Simulation summary

According to HSE06-D3//r²SCAN+rVV10, HfCl4 adsorbed on chlorinated rutile TiO2(110), with 2.6 terminal Cl and 2.6 bridging Cl per nm² (coverage 0.87 per nm², intact) (remark: not checked against measurements; depends on the slab's thickness) has a binding energy to the surface (negative if bound) of -1.33 eV.

At the RPBE//rev-vdW-DF2 level, HCl adsorbed on the Cl-precovered Si-terminated C54-TiSi2(111) surface (7.3 Cl/nm²) (simulation cell of 1.36 nm² in the surface plane) (remark: the same calculation in rev-vdW-DF2 missed its lab check on clean surfaces; the surface itself rearranges; the layer rearranges into a lower form than its reference; the layer has a lower arrangement that the search missed; may include a further rebuilding of the surface) shows a ΔE_ads (negative for stable adsorption) of 0.12 eV and a ΔE_ads relative to the clean surface (positive = weaker adsorption) of 0.09 eV.

According to rev-vdW-DF2, Hf(MeCp)2Me(OMe) adsorbed on TiN(111), with a full layer of O in the places of the next N, and H on one O in three (coverage 0.62 per nm², intact) (remark: not checked against measurements; an idealized termination) has a binding energy to the surface (negative if bound) of -1.12 eV.

According to r²SCAN+rVV10//rev-vdW-DF2, SiCl4 on Si-terminated NbSi2(10-12) (remark: the same calculation in rev-vdW-DF2 missed its lab check) has a ΔE_ads (negative for stable adsorption) of -0.41 eV and a formation energy w.r.t. HCl(g) + SiH4(g) + H2(g) of -3.74 eV.

According to rev-vdW-DF2, Al(CH3CH(CH3)O)(CH3)2 adsorbed on Al-terminated γ-TiAl(110) (remark: this method missed its lab check) has a ΔE_ads (negative for stable adsorption) of -1.90 eV and an E_form using solid Al and CH4, H2O and H2 gases as references of 0.70 eV.

According to CCSD(T)-corrected RPA+rSE//r²SCAN+rVV10, H2S/Si(100)-(2×1) with NH2 and H on opposite ends of each dimer and every NH2 on the same side of the row (molecularly adsorbed at 0.85 per nm²) (remark: not checked against measurements) has a binding energy to the surface (negative if bound) of -0.30 eV.

According to RPBE//rev-vdW-DF2, Ru(chd)(CO)3 adsorbed on Ru/Si-terminated CsCl-type RuSi(110) (chd: 1,3-cyclohexadiene) (remark: the same calculation in rev-vdW-DF2 missed its lab check) has a ΔE_ads (negative for stable adsorption) of 0.35 eV and an E_form using solid Ru and CH4, H2O and H2 gases as references of 13.34 eV.

At the HSE06-D3//r²SCAN+rVV10 level, PEt3 adsorbed on hydroxylated α-Al2O3(0001), with 15.3 bridging OH per nm² (molecularly adsorbed at 0.73 per nm²) (remark: not checked against measurements) shows a binding energy to the surface (negative if bound) of -0.88 eV.

According to rev-vdW-DF2, CH3CHO on the Co/Si-terminated (110) surface of CoSi2 (remark: this method missed its lab check) has a ΔE_ads (negative for stable adsorption) of -1.73 eV and a formation energy w.r.t. CH4(g) + H2O(g) + H2(g) of 0.82 eV.

According to RPBE-D3//r²SCAN+rVV10, CF2 precursor or reactant on an unpassivated α-MoO3(010) surface (molecularly adsorbed at 0.77 per nm²) (remark: not checked against measurements; electrons probably enter the slab's conduction band, so it's sensitive to the cell and method) has a binding energy to the surface (negative if bound) of -1.64 eV.

According to RPBE//rev-vdW-DF2, SiHBr3/Mo(110) (remark: the same calculation in rev-vdW-DF2 missed its lab check; some starts fell apart, so it may be short-lived) has a ΔE_ads (negative for stable adsorption) of 0.32 eV and a formation energy w.r.t. HBr(g) + SiH4(g) + H2(g) of -1.73 eV.

At the rev-vdW-DF2 level, SiHCl3 adsorbed on Si-terminated IrSi(011) (axes b < a < c) (remark: this method missed its lab check) shows a ΔE_ads (negative for stable adsorption) of -0.47 eV and a formation energy w.r.t. HCl(g) + SiH4(g) + H2(g) of -2.89 eV.

According to r²SCAN+rVV10, ZrCl4 on Ru(0001) with every fcc hollow filled by H (molecularly adsorbed at 0.99 per nm²) (remark: not checked against measurements) has a binding energy to the surface (negative if bound) of -0.51 eV.

According to RPA+rSE@PBEsol//r²SCAN+rVV10, HCl adsorbed on a free monolayer of MoS2, with one top S in 16 missing (coverage 0.72 per nm², intact) (remark: not checked against measurements) has a binding energy to the surface (negative if bound) of -0.20 eV.

At the RPBE-D3//r²SCAN+rVV10 level, HCl adsorbed on bare α-quartz SiO2(0001) with siloxane-bridge termination (molecularly adsorbed at 0.70 per nm²) (remark: not checked against measurements) shows a binding energy to the surface (negative if bound) of -0.24 eV.

At the RPA@PBEsol//r²SCAN+rVV10 level, AlMe2Cl adsorbed on bare bixbyite Y2O3(111) (molecularly adsorbed at 0.52 per nm²) (remark: not checked against measurements; partly dissociated, with a bond stretched by over 18%; counts from the monomer, though the vapour can be largely dimers) shows a binding energy to the surface (negative if bound) of -3.39 eV.